DFT results

Formula, Space group, Theory, Result, expt.
tetragonal hafnium silicon telluride, "P4/nmm, No. 129", r2SCAN+D4, calculated density 8.24 g/cc; decomposition energy ΔE_d (compound minus competing phases) -18 meV atom⁻¹; Fermi-level density of states 0.21 per eV per atom, density 8.47 g/cm³ (calculated from lattice parameters)
Ba4ZrW2O12, R-3m, r2SCAN, calculated density 7.00 g/cc; decomposition energy ΔE_d (compound minus competing phases) 24 meV atom⁻¹; energy of cohesion 6.43 eV atom⁻¹, -
monoclinic lithium bismuth chloride (LiBiCl4), "P21/c, No. 14", r2SCAN, calculated density 3.69 g/cc; energy of cohesion 2.96 eV atom⁻¹, -
orthorhombic ruthenium niobium oxide (Ru2Nb3O10), "Pna21, No. 33", r2SCAN, calculated density 6.29 g/cc; decomposition energy ΔE_d (compound minus competing phases) 13 meV atom⁻¹; energy of cohesion 6.33 eV atom⁻¹; Fermi-level density of states 0.17 per eV per atom, -
orthorhombic silver metaniobate, "Pbcm, No. 57", r2SCAN, calculated density 6.75 g/cc; decomposition energy ΔE_d (compound minus competing phases) 15 meV atom⁻¹; energy of cohesion 5.64 eV atom⁻¹, AgNbO3 (perovskite type): density 6.782 g/cm³ (X-ray cell volume)
AgCuCdGeSe4, I-4, r2SCAN+rVV10, calculated density 5.75 g/cc; decomposition energy ΔE_d (compound minus competing phases) 13 meV atom⁻¹; energy of cohesion 3.31 eV atom⁻¹, -
monoclinic barium gold carbide (BaAuC8), "C2/m, No. 12", r2SCAN+rVV10, calculated density 5.61 g/cc; decomposition energy ΔE_d (compound minus competing phases) 60 meV atom⁻¹; energy of cohesion 6.89 eV atom⁻¹; Fermi-level density of states 0.19 per eV per atom, -
W2Ge3Si, P-4m2, r2SCAN, calculated density 11.02 g/cc; decomposition energy ΔE_d (compound minus competing phases) 78 meV atom⁻¹; energy of cohesion 5.37 eV atom⁻¹; Fermi-level density of states 0.11 per eV per atom, -
trigonal lead zirconium titanium oxide (Pb3Zr2TiO9), "P3m1, No. 156", r2SCAN+rVV10, calculated density 8.01 g/cc; decomposition energy ΔE_d (compound minus competing phases) 29 meV atom⁻¹; energy of cohesion 6.13 eV atom⁻¹, -
rhombohedral thallium bismuth oxide (TlBiO3), "R-3, No. 148", vdW-DF3-opt2, calculated density 8.11 g/cc; decomposition energy ΔE_d (compound minus competing phases) 156 meV atom⁻¹, -
Ti2V5W5Cd6, Pmma, r2SCAN, calculated density 10.55 g/cc; decomposition energy ΔE_d (compound minus competing phases) 33 meV atom⁻¹; energy of cohesion 4.42 eV atom⁻¹; Fermi-level density of states 0.70 per eV per atom, -
trigonal barium hafnium nitride (Ba2Hf6N9), "P-31m, No. 162", r2SCAN, calculated density 9.77 g/cc; decomposition energy ΔE_d (compound minus competing phases) -11 meV atom⁻¹; energy of cohesion 6.77 eV atom⁻¹; Fermi-level density of states 0.11 per eV per atom, -
rhombohedral AsGeSi4, "R-3m, No. 166", r2SCAN+D4, calculated density 3.58 g/cc; decomposition energy ΔE_d (compound minus competing phases) 87 meV atom⁻¹; Fermi-level density of states 0.12 per eV per atom, -
rhombohedral copper sulfide (Cu3S2), "R3m, No. 160", PBEsol, calculated density 5.58 g/cc; decomposition energy ΔE_d (compound minus competing phases) 36 meV atom⁻¹; Fermi-level density of states 0.57 per eV per atom, -
cubic hafnium lead boride (Hf3PbB), "Pm-3m, No. 221", r2SCAN, calculated density 12.86 g/cc; decomposition energy ΔE_d (compound minus competing phases) 134 meV atom⁻¹; energy of cohesion 5.94 eV atom⁻¹; Fermi-level density of states 0.52 per eV per atom, -
monoclinic zinc metaborate, "C2/c, No. 15", r2SCAN, calculated density 4.47 g/cc; decomposition energy ΔE_d (compound minus competing phases) 62 meV atom⁻¹; energy of cohesion 5.89 eV atom⁻¹, ZnB2O4 (phase not stated): density 4.2 g/cm³ (single crystal)
cubic PdSn2 intermetallic, "Fm-3m, No. 225", r2SCAN, calculated density 8.37 g/cc; decomposition energy ΔE_d (compound minus competing phases) -3 meV atom⁻¹; energy of cohesion 3.85 eV atom⁻¹; Fermi-level density of states 0.35 per eV per atom, -
cubic barium arsenide (Ba4As3), "I-43d, No. 220", PBEsol, calculated density 5.44 g/cc; decomposition energy ΔE_d (compound minus competing phases) 41 meV atom⁻¹; Fermi-level density of states 1.22 per eV per atom, -
Sc3SeS2, Immm, r2SCAN, calculated density 4.14 g/cc; decomposition energy ΔE_d (compound minus competing phases) 53 meV atom⁻¹; energy of cohesion 5.42 eV atom⁻¹; Fermi-level density of states 0.53 per eV per atom, -
UZrC2, R-3m, r2SCAN, calculated density 10.25 g/cc; decomposition energy ΔE_d (compound minus competing phases) 11 meV atom⁻¹; energy of cohesion 7.23 eV atom⁻¹; Fermi-level density of states 0.55 per eV per atom, -
Na2SiB3, R-3m, r2SCAN, calculated density 2.00 g/cc; decomposition energy ΔE_d (compound minus competing phases) 41 meV atom⁻¹; energy of cohesion 4.32 eV atom⁻¹, -
orthorhombic titanium gallium aluminum antimonide (TiGa23Al8Sb32), "Cmm2, No. 35", r2SCAN+rVV10, calculated density 5.20 g/cc; decomposition energy ΔE_d (compound minus competing phases) 29 meV atom⁻¹; energy of cohesion 3.23 eV atom⁻¹, -
K2InGaSeS3, C2/c, r2SCAN, calculated density 3.30 g/cc; decomposition energy ΔE_d (compound minus competing phases) 17 meV atom⁻¹; energy of cohesion 3.47 eV atom⁻¹, -
orthorhombic hafnium tantalum phosphide (HfTaP2), "Pmmn, No. 59", r2SCAN, calculated density 10.62 g/cc; decomposition energy ΔE_d (compound minus competing phases) 214 meV atom⁻¹; energy of cohesion 6.29 eV atom⁻¹; Fermi-level density of states 0.40 per eV per atom, -
rhombohedral Ca7F48Ge7Pb2, "R3, No. 146", r2SCAN, calculated density 3.76 g/cc; decomposition energy ΔE_d (compound minus competing phases) 10 meV atom⁻¹; energy of cohesion 4.57 eV atom⁻¹, -
orthorhombic vanadium tungsten gallium boride (VW2Ga2B4), "Immm, No. 71", r2SCAN, calculated density 10.72 g/cc; decomposition energy ΔE_d (compound minus competing phases) 103 meV atom⁻¹; energy of cohesion 6.00 eV atom⁻¹; Fermi-level density of states 0.29 per eV per atom, -
ZrSeS, P-31m, r2SCAN+rVV10, calculated density 4.59 g/cc; decomposition energy ΔE_d (compound minus competing phases) 34 meV atom⁻¹; energy of cohesion 5.55 eV atom⁻¹, -
Ta3AsO10, P1, r2SCAN, calculated density 8.24 g/cc; decomposition energy ΔE_d (compound minus competing phases) 88 meV atom⁻¹; energy of cohesion 6.52 eV atom⁻¹, -
YRuSi, P4/nmm, r2SCAN, calculated density 6.29 g/cc; decomposition energy ΔE_d (compound minus competing phases) -29 meV atom⁻¹; energy of cohesion 5.91 eV atom⁻¹; Fermi-level density of states 0.58 per eV per atom, -
cubic titanium vanadium oxide (TiV4O12), "P213, No. 198", r2SCAN+U, calculated density 2.73 g/cc; decomposition energy ΔE_d (compound minus competing phases) 37 meV atom⁻¹, -
rhombohedral radium nickel boride (Ra2Ni9B6), "R-3c, No. 167", r2SCAN, calculated density 8.23 g/cc; decomposition energy ΔE_d (compound minus competing phases) 18 meV atom⁻¹; energy of cohesion 5.08 eV atom⁻¹; Fermi-level density of states 0.36 per eV per atom, -
hexagonal Rh3SbTe2, "P63/mmc, No. 194", r2SCAN+rVV10, calculated density 9.75 g/cc; decomposition energy ΔE_d (compound minus competing phases) 39 meV atom⁻¹; energy of cohesion 4.62 eV atom⁻¹; Fermi-level density of states 0.48 per eV per atom, -